ruthenium iron sulfide RuFeS<sub>4</sub> (#10) / LDA / average volume per atom 14 Å3/atom
barium vanadium phosphide Ba<sub>3</sub>VP<sub>3</sub> (#14) / PBE / average volume per atom 30 Å3/atom
NaSr2SiCl (P4mm) / PBEsol / average volume per atom 42 Å3/atom
intermetallic WCrAl<sub>8</sub> (#12) / PET-OMat-S (machine-learned potential) / average volume per atom 15 Å3/atom
hafnium titanium niobium nitride HfTiNb<sub>2</sub>N<sub>4</sub> (#10), -0.75% biaxial strain in the (001) plane / r2SCAN / average volume per atom 11 Å3/atom
V<sub>2</sub>Nb<sub>2</sub>Ta<sub>2</sub>C<sub>5</sub>N (#6), +2% biaxial strain in the (001) plane / PBEsol / average volume per atom 11 Å3/atom
intermetallic NaIn<sub>3</sub> (#221) / PBEsol / average volume per atom 25 Å3/atom
AlGaAsP (#25) / PBEsol / average volume per atom 22 Å3/atom
tungsten rhenium oxide WReO<sub>6</sub> (#123), +3% uniaxial strain along [001] / PBEsol / average volume per atom 14 Å3/atom
Au10SnBi (C2), +0.8% uniaxial strain along [100] / MACE-MPA-0 (machine-learned potential) / average volume per atom 20 Å3/atom
CuAsF4 (Cmmm) / PBEsol / average volume per atom 13 Å3/atom
Hf2ZrTiO8 (Pm) / PET-MAD-S 1.6 (machine-learned potential) / average volume per atom 11 Å3/atom
SiSn (#44) / PBE / average volume per atom 28 Å3/atom
barium strontium niobium oxide BaSrNb<sub>2</sub>O<sub>6</sub> (#225) / PBE / average volume per atom 14 Å3/atom
tantalum tin sulfide TaSn<sub>4</sub>S<sub>10</sub> (#164) / rVV10 / average volume per atom 23 Å3/atom
Ga<sub>2</sub>PAs (#8), -1% biaxial strain in the (100) plane / r2SCAN / average volume per atom 21 Å3/atom